D022-TiGa3 by r²SCAN -> theoretical energy gap 0.00 eV; vs lab value: band gap 0 eV (tetragonal, a metal, no gap)
orthorhombic NiIn2O4 (Imma, #74) by HSE06 -> theoretical energy gap 1.99 eV
monoclinic CuRhTe4 (P2/m, #10) by HSE06 -> theoretical energy gap 0.00 eV
cubic Ho2MgTe4 (Fd-3m, #227) by HSE06 (remark: 4f levels left out) -> theoretical energy gap 1.29 eV
rhombohedral Sc3MoO6 (R-3, #148) by TASK -> theoretical energy gap 2.24 eV
rhombohedral GaRhF6 (R-3, #148) by r2SCAN0 -> theoretical energy gap 5.41 eV
rhombohedral CdIn4P4Se (R3m, #160) by r²SCAN -> theoretical energy gap 0.86 eV
novgorodovaite (Ca2(C2O4)Cl2·2H2O) by HSE06 -> theoretical energy gap 5.26 eV
rhombohedral NaBa3SbO6 (R-3c, #167) by HSE06 -> theoretical energy gap 4.74 eV
trigonal GeTe2 (P-3m1, #164) by vdW-DF3-opt2 -> theoretical energy gap 0.00 eV; vs lab value: GeTe2 (phase not stated): optical gap 0.84 eV (film, annealed at 80 °C, partly crystallised, Tauc plot)
Cu6TaNbTe8 (P-4m2) by HSE06 -> theoretical energy gap 1.56 eV
cubic MnIr7 (Fm-3m, #225) by r²SCAN -> theoretical energy gap 0.00 eV
pyrochlore Lu2Mn2O7 by HSE06 -> theoretical energy gap 2.79 eV
zincblende MgS by DD-RSH-CAM -> theoretical energy gap 5.60 eV
Sr2(O2)F2 (C2/m) by HSE06 -> theoretical energy gap 5.01 eV
orthorhombic Sr4FePtO8 (Cmmm, #65) by HSE06 -> theoretical energy gap 0.91 eV
monoclinic HgZn2Te3 (Cc, #9) by DD-RSH-CAM with spin-orbit coupling -> theoretical energy gap 1.48 eV
cubic Zr6Ta6Be (Fd-3m, #227), spin-unpolarized by r²SCAN -> theoretical energy gap 0.00 eV
orthorhombic Cs12Ir3VF28 (Immm, #71) by HSE06 -> theoretical energy gap 2.18 eV
monoclinic Sn3GeO5 (P21, #4) by HSE06 -> theoretical energy gap 2.38 eV
ThMn2Co3 (P6/mmm) by r²SCAN -> theoretical energy gap 0.00 eV
orthorhombic AgCuIn2Sn2S8 (C2221, #20) by HSE06 -> theoretical energy gap 1.77 eV
triclinic In24IrAs7Se48 (P1, #1) by HSE06 -> theoretical energy gap 1.22 eV
tetragonal Eu4Sb2O (I4/mmm, #139) by r2SCAN+rVV10 -> theoretical energy gap 0.00 eV